- CdBe₃S₂Te₂ (Pm, monoclinic): AM05+U volume 20.7 Å³/atom
- AcAgOSe (P4/nmm), +0.5% biaxial strain in the (110) plane: r²SCAN+D3(BJ) lowest optical phonon at the zone centre (negative if imaginary) 43.51 cm⁻¹, mean electronic relative permittivity 6.366, long-wavelength refractive index (mean over directions) 2.523